Relaxed structures from a DFT study of CHOH adsorbed on Rh(211) precovered with 1.7 (Cp) per nm²

They can include metastable forms and reference structures, such as a clean host or a free molecule. Learned potentials proposed many of the starting structures, and made any amorphous part.

A slab (C16H17ORh120), relaxed in rev-vdW-DF2 with the first 60 atoms held:
154
Lattice="13.4753 0 0 -2.6951 13.2031 0 0 0 25" pbc="T T F"
Rh 6.738 0 6
Rh -0.27 1.32 6
Rh 6.199 2.641 6
Rh -0.808 3.961 6
Rh 5.66 5.281 6
Rh -1.347 6.601 6
Rh 5.121 7.922 6
Rh -1.887 9.242 6
Rh 4.582 10.562 6
Rh -2.426 11.883 6
Rh 2.156 0.44 6.778
Rh 8.624 1.76 6.778
Rh 1.617 3.081 6.778
Rh 8.085 4.401 6.778
Rh 1.078 5.721 6.778
Rh 7.546 7.042 6.778
Rh 0.539 8.362 6.778
Rh 7.007 9.682 6.778
Rh 0 11.002 6.778
Rh 6.468 12.323 6.778
Rh 11.05 0.88 7.556
Rh 4.043 2.2 7.556
Rh 10.511 3.521 7.556
Rh 3.504 4.841 7.556
Rh 9.972 6.161 7.556
Rh 2.965 7.482 7.556
Rh 9.433 8.802 7.556
Rh 2.426 10.122 7.556
Rh 8.894 11.443 7.556
Rh 1.887 12.763 7.556
Rh 0 0 8.334
Rh 6.468 1.32 8.334
Rh -0.539 2.641 8.334
Rh 5.929 3.961 8.334
Rh -1.078 5.281 8.334
Rh 5.39 6.601 8.334
Rh -1.617 7.922 8.334
Rh 4.851 9.242 8.334
Rh -2.156 10.562 8.334
Rh 4.312 11.883 8.334
Rh 8.894 0.44 9.112
Rh 1.887 1.76 9.112
Rh 8.355 3.081 9.112
Rh 1.347 4.401 9.112
Rh 7.816 5.721 9.112
Rh 0.808 7.042 9.112
Rh 7.277 8.362 9.112
Rh 0.27 9.682 9.112
Rh 6.738 11.002 9.112
Rh -0.269 12.323 9.112
Rh 4.312 0.88 9.89
Rh 10.78 2.2 9.89
Rh 3.773 3.521 9.89
Rh 10.241 4.841 9.89
Rh 3.234 6.161 9.89
Rh 9.702 7.482 9.89
Rh 2.695 8.802 9.89
Rh 9.163 10.122 9.89
Rh 2.156 11.443 9.89
Rh 8.624 12.763 9.89
Rh 13.192 1.318 10.654
Rh 6.184 2.631 10.651
Rh 12.645 3.957 10.659
Rh 5.641 5.281 10.652
Rh 12.109 6.603 10.662
Rh 5.107 7.924 10.658
Rh 11.578 9.242 10.663
Rh 4.57 10.56 10.669
Rh 11.035 11.874 10.666
Rh 4.028 13.196 10.659
Rh 2.133 0.425 11.4
Rh 8.603 1.729 11.429
Rh 1.594 3.074 11.392
Rh 8.052 4.394 11.4
Rh 1.047 5.729 11.401
Rh 7.518 7.053 11.415
Rh 0.525 8.369 11.418
Rh 7 9.678 11.42
Rh -0.011 10.986 11.414
Rh 6.452 12.324 11.426
Rh 11.048 0.877 12.182
Rh 4.046 2.19 12.169
Rh 10.506 3.504 12.19
Rh 3.498 4.846 12.175
Rh 9.976 6.173 12.189
Rh 2.969 7.503 12.198
Rh 9.438 8.804 12.192
Rh 2.43 10.121 12.197
Rh 8.902 11.441 12.219
Rh 1.89 12.744 12.202
Rh 13.47 0.006 13.023
Rh 6.451 1.314 13.025
Rh 12.936 2.632 13.04
Rh 5.903 3.952 13.014
Rh 12.392 5.276 13.039
Rh 5.374 6.609 13.021
Rh -1.617 7.931 13.029
Rh 4.853 9.244 13.032
Rh -2.152 10.565 13.038
Rh 4.307 11.882 13.026
Rh 1.863 1.768 13.7
Rh 8.309 3.102 13.669
Rh 1.308 4.382 13.686
Rh 7.791 5.692 13.671
Rh 0.792 7.005 13.687
Rh 6.716 10.999 13.669
Rh -0.297 12.353 13.683
Rh 7.216 8.33 13.828
Rh 0.216 9.671 13.829
Rh 8.831 0.439 13.897
Rh 4.246 0.905 14.412
Rh 10.181 4.831 14.393
Rh 8.617 12.779 14.442
Rh 10.72 2.233 14.47
Rh 3.719 3.528 14.482
Rh 3.192 6.09 14.474
Rh 9.642 7.435 14.466
Rh 2.638 8.766 14.469
Rh 9.094 10.092 14.476
Rh 2.088 11.451 14.477
H 5.925 5.272 15.486
C 4.085 4.943 15.904
C 8.507 1.121 15.986
C 7.364 8.288 15.99
C 0.354 9.698 15.991
C 6.329 12.989 16.035
H 7.454 1.383 16.102
H 5.711 12.102 16.183
C 9.611 2.047 16.309
O 5.361 5.199 16.305
C 8.452 7.326 16.275
H 6.331 8.055 16.275
C 1.417 8.705 16.269
H -0.686 9.492 16.266
C 7.939 9.621 16.263
C 0.962 11.018 16.281
C 7.771 13.048 16.351
C 10.798 1.263 16.513
H 8.257 6.295 16.572
H 1.196 7.675 16.552
C 9.653 8.053 16.575
C 2.635 9.398 16.576
C 9.335 9.481 16.572
H 7.314 10.462 16.557
C 2.354 10.833 16.58
H 0.369 11.883 16.579
H 9.434 3.033 16.742
H 3.453 4.825 16.806
H 11.698 1.609 17.02
H 8.254 12.291 16.976
H 10.54 7.636 17.053
H 3.508 8.956 17.059
H 9.957 10.231 17.062
H 2.997 11.567 17.067

A slab (C16H17ORh120), relaxed in rev-vdW-DF2 with the first 60 atoms held:
154
Lattice="13.4753 0 0 -2.6951 13.2031 0 0 0 25" pbc="T T F"
Rh 6.738 0 6
Rh -0.27 1.32 6
Rh 6.199 2.641 6
Rh -0.808 3.961 6
Rh 5.66 5.281 6
Rh -1.347 6.601 6
Rh 5.121 7.922 6
Rh -1.887 9.242 6
Rh 4.582 10.562 6
Rh -2.426 11.883 6
Rh 2.156 0.44 6.778
Rh 8.624 1.76 6.778
Rh 1.617 3.081 6.778
Rh 8.085 4.401 6.778
Rh 1.078 5.721 6.778
Rh 7.546 7.042 6.778
Rh 0.539 8.362 6.778
Rh 7.007 9.682 6.778
Rh 0 11.002 6.778
Rh 6.468 12.323 6.778
Rh 11.05 0.88 7.556
Rh 4.043 2.2 7.556
Rh 10.511 3.521 7.556
Rh 3.504 4.841 7.556
Rh 9.972 6.161 7.556
Rh 2.965 7.482 7.556
Rh 9.433 8.802 7.556
Rh 2.426 10.122 7.556
Rh 8.894 11.443 7.556
Rh 1.887 12.763 7.556
Rh 0 0 8.334
Rh 6.468 1.32 8.334
Rh -0.539 2.641 8.334
Rh 5.929 3.961 8.334
Rh -1.078 5.281 8.334
Rh 5.39 6.601 8.334
Rh -1.617 7.922 8.334
Rh 4.851 9.242 8.334
Rh -2.156 10.562 8.334
Rh 4.312 11.883 8.334
Rh 8.894 0.44 9.112
Rh 1.887 1.76 9.112
Rh 8.355 3.081 9.112
Rh 1.347 4.401 9.112
Rh 7.816 5.721 9.112
Rh 0.808 7.042 9.112
Rh 7.277 8.362 9.112
Rh 0.27 9.682 9.112
Rh 6.738 11.002 9.112
Rh -0.269 12.323 9.112
Rh 4.312 0.88 9.89
Rh 10.78 2.2 9.89
Rh 3.773 3.521 9.89
Rh 10.241 4.841 9.89
Rh 3.234 6.161 9.89
Rh 9.702 7.482 9.89
Rh 2.695 8.802 9.89
Rh 9.163 10.122 9.89
Rh 2.156 11.443 9.89
Rh 8.624 12.763 9.89
Rh 13.193 1.318 10.649
Rh 6.18 2.64 10.661
Rh 12.654 3.961 10.661
Rh 5.641 5.281 10.667
Rh 12.114 6.601 10.659
Rh 5.114 7.922 10.657
Rh 11.574 9.236 10.662
Rh 4.566 10.554 10.66
Rh 11.03 11.88 10.661
Rh 4.022 13.199 10.656
Rh 2.125 0.45 11.416
Rh 8.607 1.754 11.389
Rh 1.592 3.077 11.43
Rh 8.064 4.41 11.396
Rh 1.05 5.729 11.441
Rh 7.525 7.045 11.422
Rh 0.532 8.337 11.421
Rh 6.992 9.666 11.417
Rh -0.02 10.997 11.393
Rh 6.44 12.308 11.4
Rh 11.056 0.869 12.167
Rh 4.036 2.206 12.188
Rh 10.511 3.528 12.179
Rh 3.505 4.84 12.215
Rh 9.975 6.179 12.2
Rh 2.971 7.477 12.186
Rh 9.433 8.796 12.194
Rh 2.431 10.109 12.192
Rh 8.895 11.422 12.199
Rh 1.883 12.777 12.189
Rh 6.47 1.327 13.035
Rh 12.921 2.627 13.019
Rh 5.926 3.955 13.043
Rh 12.378 5.296 13.022
Rh 5.387 6.603 13.029
Rh -1.619 7.928 13.02
Rh 4.858 9.237 13.033
Rh 11.308 10.558 13.025
Rh 4.3 11.887 13.028
Rh 10.763 13.199 13.038
Rh 8.864 0.443 13.696
Rh 8.315 3.064 13.684
Rh 1.322 4.404 13.674
Rh 7.802 5.682 13.689
Rh 0.235 9.708 13.667
Rh 6.708 11.031 13.681
Rh -0.299 12.294 13.671
Rh 1.818 1.729 13.828
Rh 7.222 8.347 13.828
Rh 0.749 7.053 13.913
Rh 2.099 11.44 14.394
Rh 8.555 12.785 14.411
Rh 4.251 0.842 14.459
Rh 10.702 2.194 14.475
Rh 3.692 3.494 14.471
Rh 10.215 4.766 14.484
Rh 3.218 6.176 14.45
Rh 9.645 7.442 14.47
Rh 2.662 8.843 14.464
Rh 9.093 10.126 14.472
H -0.545 3.741 15.431
C 11.088 3.581 15.902
C 1.971 1.682 15.99
C 0.469 7.833 16.002
C 7.361 8.37 15.99
C 0.925 6.477 16.059
H -0.571 8.14 16.113
C 3.074 0.736 16.271
H 0.942 1.441 16.279
C 2.528 3.023 16.263
O 12.393 3.744 16.274
H 0.265 5.634 16.264
C 8.426 7.381 16.271
H 6.321 8.16 16.264
C 1.61 8.713 16.32
C 7.964 9.692 16.276
C 2.372 6.476 16.36
C 2.764 7.878 16.515
C 4.265 1.479 16.567
C 3.926 2.902 16.568
H 1.891 3.854 16.559
H 8.208 6.351 16.556
C 9.642 8.079 16.577
C 9.356 9.513 16.577
H 7.368 10.557 16.57
H 0.2 12.903 16.564
H 10.47 3.514 16.819
H 1.478 9.705 16.757
H 5.167 1.08 17.032
H 2.824 5.702 16.987
H 3.68 8.19 17.017
H 4.542 3.66 17.054
H 10.512 7.64 17.067
H 10 10.252 17.054

A slab (C16H17ORh120), relaxed in rev-vdW-DF2 with the first 60 atoms held:
154
Lattice="13.4753 0 0 -2.6951 13.2031 0 0 0 25" pbc="T T F"
Rh 6.738 0 6
Rh -0.27 1.32 6
Rh 6.199 2.641 6
Rh -0.808 3.961 6
Rh 5.66 5.281 6
Rh -1.347 6.601 6
Rh 5.121 7.922 6
Rh -1.887 9.242 6
Rh 4.582 10.562 6
Rh -2.426 11.883 6
Rh 2.156 0.44 6.778
Rh 8.624 1.76 6.778
Rh 1.617 3.081 6.778
Rh 8.085 4.401 6.778
Rh 1.078 5.721 6.778
Rh 7.546 7.042 6.778
Rh 0.539 8.362 6.778
Rh 7.007 9.682 6.778
Rh 0 11.002 6.778
Rh 6.468 12.323 6.778
Rh 11.05 0.88 7.556
Rh 4.043 2.2 7.556
Rh 10.511 3.521 7.556
Rh 3.504 4.841 7.556
Rh 9.972 6.161 7.556
Rh 2.965 7.482 7.556
Rh 9.433 8.802 7.556
Rh 2.426 10.122 7.556
Rh 8.894 11.443 7.556
Rh 1.887 12.763 7.556
Rh 0 0 8.334
Rh 6.468 1.32 8.334
Rh -0.539 2.641 8.334
Rh 5.929 3.961 8.334
Rh -1.078 5.281 8.334
Rh 5.39 6.601 8.334
Rh -1.617 7.922 8.334
Rh 4.851 9.242 8.334
Rh -2.156 10.562 8.334
Rh 4.312 11.883 8.334
Rh 8.894 0.44 9.112
Rh 1.887 1.76 9.112
Rh 8.355 3.081 9.112
Rh 1.347 4.401 9.112
Rh 7.816 5.721 9.112
Rh 0.808 7.042 9.112
Rh 7.277 8.362 9.112
Rh 0.27 9.682 9.112
Rh 6.738 11.002 9.112
Rh -0.269 12.323 9.112
Rh 4.312 0.88 9.89
Rh 10.78 2.2 9.89
Rh 3.773 3.521 9.89
Rh 10.241 4.841 9.89
Rh 3.234 6.161 9.89
Rh 9.702 7.482 9.89
Rh 2.695 8.802 9.89
Rh 9.163 10.122 9.89
Rh 2.156 11.443 9.89
Rh 8.624 12.763 9.89
Rh 13.187 1.315 10.645
Rh 12.659 3.961 10.639
Rh 6.179 2.638 10.69
Rh 5.64 5.28 10.672
Rh 12.11 6.605 10.658
Rh 5.106 7.92 10.659
Rh 11.577 9.24 10.66
Rh 4.569 10.556 10.66
Rh 11.032 11.873 10.662
Rh 4.02 13.2 10.673
Rh 2.131 0.42 11.402
Rh 8.584 1.75 11.401
Rh 1.586 3.076 11.397
Rh 8.044 4.405 11.407
Rh 1.044 5.725 11.398
Rh 7.517 7.042 11.416
Rh 0.524 8.372 11.412
Rh 6.994 9.662 11.411
Rh -0.011 10.988 11.414
Rh 6.447 12.313 11.39
Rh 11.048 0.873 12.161
Rh 4.045 2.194 12.169
Rh 10.492 3.525 12.167
Rh 3.515 4.849 12.178
Rh 9.969 6.18 12.187
Rh 2.966 7.501 12.196
Rh 9.432 8.798 12.187
Rh 2.432 10.123 12.192
Rh 8.894 11.421 12.196
Rh 1.903 12.748 12.204
Rh 12.91 2.64 13.01
Rh 12.371 5.286 13.009
Rh 5.378 6.62 13.035
Rh -1.612 7.926 13.027
Rh 4.857 9.249 13.041
Rh 11.313 10.547 13.024
Rh 4.317 11.873 13.023
Rh 10.759 13.197 13.024
Rh 5.907 3.979 13.246
Rh 6.463 1.281 13.257
Rh 8.917 0.421 13.692
Rh 1.799 1.756 13.688
Rh 8.329 3.066 13.72
Rh 1.293 4.398 13.695
Rh 7.83 5.721 13.678
Rh 0.781 7.004 13.677
Rh 6.719 11.023 13.681
Rh -0.332 12.325 13.683
Rh 7.227 8.355 13.836
Rh 0.204 9.666 13.826
Rh 4.144 0.889 14.417
Rh 3.618 3.48 14.422
Rh 3.153 6.128 14.405
Rh 8.586 12.783 14.408
Rh 10.77 2.215 14.482
Rh 10.242 4.785 14.473
Rh 9.665 7.461 14.461
Rh 2.625 8.76 14.471
Rh 9.101 10.131 14.473
Rh 2.076 11.431 14.463
C 6.632 1.521 15.476
C 7.284 2.861 15.488
C 6.16 3.838 15.472
H -0.537 3.994 15.618
H 7.198 0.649 15.823
H 6.332 4.865 15.813
C 11.079 3.624 15.919
C 5.248 1.691 15.978
C 4.953 3.145 15.979
C 7.391 8.367 16
C 0.343 9.688 15.989
H 8.082 3.022 16.237
C 8.466 7.385 16.273
H 6.355 8.153 16.285
C 1.418 8.71 16.276
H -0.694 9.472 16.268
C 7.99 9.691 16.285
C 0.936 11.017 16.265
O 12.326 3.881 16.392
H 8.263 6.354 16.567
H 1.208 7.681 16.571
C 9.68 8.089 16.571
C 2.629 9.42 16.573
C 9.385 9.521 16.576
H 7.391 10.553 16.582
C 2.331 10.852 16.565
H 0.331 11.878 16.551
H 4.897 1.068 16.816
H 10.405 3.487 16.791
H 4.386 3.586 16.813
H 10.563 7.654 17.041
H 2.969 11.593 17.049
H 3.508 8.997 17.058
H 10.027 10.264 17.052

A slab (C16H17ORh120), relaxed in rev-vdW-DF2 with the first 60 atoms held:
154
Lattice="13.4753 0 0 -2.6951 13.2031 0 0 0 25" pbc="T T F"
Rh 6.738 0 6
Rh -0.27 1.32 6
Rh 6.199 2.641 6
Rh -0.808 3.961 6
Rh 5.66 5.281 6
Rh -1.347 6.601 6
Rh 5.121 7.922 6
Rh -1.887 9.242 6
Rh 4.582 10.562 6
Rh -2.426 11.883 6
Rh 2.156 0.44 6.778
Rh 8.624 1.76 6.778
Rh 1.617 3.081 6.778
Rh 8.085 4.401 6.778
Rh 1.078 5.721 6.778
Rh 7.546 7.042 6.778
Rh 0.539 8.362 6.778
Rh 7.007 9.682 6.778
Rh 0 11.002 6.778
Rh 6.468 12.323 6.778
Rh 11.05 0.88 7.556
Rh 4.043 2.2 7.556
Rh 10.511 3.521 7.556
Rh 3.504 4.841 7.556
Rh 9.972 6.161 7.556
Rh 2.965 7.482 7.556
Rh 9.433 8.802 7.556
Rh 2.426 10.122 7.556
Rh 8.894 11.443 7.556
Rh 1.887 12.763 7.556
Rh 0 0 8.334
Rh 6.468 1.32 8.334
Rh -0.539 2.641 8.334
Rh 5.929 3.961 8.334
Rh -1.078 5.281 8.334
Rh 5.39 6.601 8.334
Rh -1.617 7.922 8.334
Rh 4.851 9.242 8.334
Rh -2.156 10.562 8.334
Rh 4.312 11.883 8.334
Rh 8.894 0.44 9.112
Rh 1.887 1.76 9.112
Rh 8.355 3.081 9.112
Rh 1.347 4.401 9.112
Rh 7.816 5.721 9.112
Rh 0.808 7.042 9.112
Rh 7.277 8.362 9.112
Rh 0.27 9.682 9.112
Rh 6.738 11.002 9.112
Rh -0.269 12.323 9.112
Rh 4.312 0.88 9.89
Rh 10.78 2.2 9.89
Rh 3.773 3.521 9.89
Rh 10.241 4.841 9.89
Rh 3.234 6.161 9.89
Rh 9.702 7.482 9.89
Rh 2.695 8.802 9.89
Rh 9.163 10.122 9.89
Rh 2.156 11.443 9.89
Rh 8.624 12.763 9.89
Rh 12.646 3.957 10.646
Rh 12.121 6.603 10.637
Rh 13.189 1.311 10.659
Rh 6.176 2.638 10.673
Rh 5.642 5.279 10.686
Rh 5.101 7.92 10.674
Rh 11.571 9.245 10.659
Rh 4.568 10.559 10.658
Rh 11.039 11.88 10.66
Rh 4.029 13.197 10.662
Rh 2.146 0.426 11.415
Rh 8.606 1.746 11.388
Rh 1.591 3.062 11.401
Rh 8.046 4.397 11.4
Rh 1.047 5.718 11.396
Rh 7.505 7.04 11.407
Rh 0.509 8.366 11.399
Rh 6.978 9.686 11.416
Rh -0.016 11.012 11.411
Rh 6.455 12.306 11.413
Rh 11.058 0.859 12.191
Rh 4.058 2.185 12.204
Rh 10.504 3.52 12.168
Rh 3.512 4.835 12.166
Rh 9.961 6.175 12.157
Rh 2.973 7.489 12.182
Rh 9.426 8.818 12.193
Rh 2.428 10.143 12.196
Rh 8.892 11.445 12.187
Rh 1.89 12.763 12.191
Rh 6.477 1.312 13.027
Rh 12.916 2.63 13.012
Rh 12.369 5.292 13.01
Rh 11.834 7.923 13.018
Rh 4.844 9.258 13.038
Rh -2.152 10.569 13.029
Rh 4.314 11.885 13.038
Rh 10.776 13.19 13.023
Rh 5.365 6.617 13.243
Rh 5.923 3.927 13.253
Rh 8.874 0.457 13.684
Rh 1.823 1.766 13.685
Rh 8.354 3.05 13.68
Rh 1.267 4.397 13.687
Rh 7.809 5.708 13.729
Rh 0.748 7.035 13.696
Rh 7.29 8.36 13.675
Rh 0.243 9.647 13.675
Rh 6.687 11.001 13.837
Rh -0.335 12.309 13.828
Rh 3.605 3.531 14.417
Rh 3.079 6.12 14.423
Rh 9.69 7.445 14.407
Rh 2.614 8.771 14.406
Rh 4.235 0.87 14.46
Rh 10.734 2.245 14.474
Rh 10.227 4.815 14.48
Rh 9.121 10.103 14.469
Rh 2.085 11.402 14.471
Rh 8.566 12.775 14.464
C 6.092 4.159 15.477
C 6.745 5.497 15.488
C 5.625 6.476 15.472
H -0.541 4.018 15.588
H 6.655 3.283 15.819
H 5.8 7.503 15.81
C 11.078 3.646 15.915
C 4.708 4.331 15.98
C 4.416 5.786 15.979
C 6.854 11.026 16.002
C -0.191 12.342 15.991
H 7.552 5.66 16.228
C 3.104 0.465 16.266
C 7.936 10.053 16.283
H 5.818 10.806 16.288
C 0.879 11.359 16.277
H -1.23 12.133 16.271
C 7.442 12.356 16.277
O 12.334 3.887 16.37
H 9.532 0.014 16.563
C 4.499 0.293 16.563
H 2.503 1.329 16.554
H 7.739 9.025 16.59
H 0.665 10.331 16.571
C 9.145 10.771 16.573
C 2.094 12.063 16.572
C 8.839 12.2 16.571
H 10.415 3.513 16.795
H 4.356 3.709 16.818
H 3.85 6.229 16.813
H 5.142 1.032 17.044
H 10.032 10.348 17.045
H 9.473 12.953 17.041
H 2.972 11.635 17.057
